Computed values

At the SCAN level, Hf2RuRh in Fm-3m shows a formation enthalpy of -0.93 eV atom⁻¹.